Calculated properties

At the DFT-PBEsol level, a two-dimensional crystal of HfSn2Se6 [P-31m] (1 monolayer) shows an ionization energy of 6.11 eV.

According to r2SCAN+SOC, the As_Ti defect in rocksalt TiC (1-in-16 replacement) has a density of states within about 0.4 eV of the Fermi level of 0.196 states/eV per atom.

At the GW (G0W0@HSE06) level, CaTiS3 [I4/mcm] shows a calculated band gap of 0.69 eV.

At the PET-OMAD-S (machine-learned potential) level, the Si_Al defect in HfGaAl2 [I4/mmm] (1-in-18 replacement) shows a substitution energy of -0.19 eV.

According to optB88-vdW, the (10-11) surface of Ir3Zn2 [R-3m] (7.1 Å film) (remark: doubtful: it includes the strain energy of another functional's geometry) has a surface energy of 2.30 J/m2.

At the OFR2 level, the Vac_La^0 defect in LaAuGa2 [R-3m] (supercell size: 32 atoms) shows a density of states within about 0.4 eV of the Fermi level of 0.495 states/eV per atom.

According to DFT-r2SCAN, B substituting for C (next to 6 Hf) in Hf2Ti3Al2C3 [R3m] (1 in 12) has a density of states within about 0.4 eV of the Fermi level of 0.321 states/eV per atom.

According to r2SCAN+rVV10, SrCaCu2P2 [P-3m1] has a density of states within about 0.2 eV of the Fermi level of 0.096 states/eV per atom.

According to DFT-HSE06, a (10-10)-cut slab of Cu2Al (≈11-Å-thick layer, film plane {211} in the underlying cubic frame, outermost Al exchanged for Pt) has a work function of 4.83 eV.

According to evGW@r2SCAN, InGa7AsP7 [Pm] (intermediate defect pair) has a calculated widest gap near the Fermi level of 1.874 eV and a calculated gap between filled and empty levels of 1.874 eV.

At the SCAN+rVV10 level, Li4Rh2AlGa [P-4m2] shows a density of states within about 0.4 eV of the Fermi level of 0.280 states/eV per atom and an energy of mixing from Li2RhGa and Li2RhAl in the F-43m structure of -2.008 meV/atom.

At the DFT-PBEsol level, NH4At [P-43m] shows a volume of 13.7 Å³/atom.

According to DFT-HSE06, Ba2AlSiP [P-1] has a calculated widest gap near the Fermi level of 0.620 eV and a calculated gap between filled and empty levels of 0.620 eV.

At the DFT-HSE06 level, a neutral Co-on-Fe antisite (site 3 of 3) in Fe3Co [I4/mmm] (32-atom cell) shows a net spin moment of the cell of 82.48 μB and a largest spin moment on one atom of 3.138 μB.

According to DFT (LDA), Mg2HgZnSe4 [I-42m] has a calculated widest gap near the Fermi level of 0.989 eV and a calculated gap between filled and empty levels of 0.989 eV.

At the WC level, Au3Ag2In [Pmmn] (remark: doubtful: it includes the strain energy of another functional's geometry) shows an energy of formation of -0.10 eV/atom.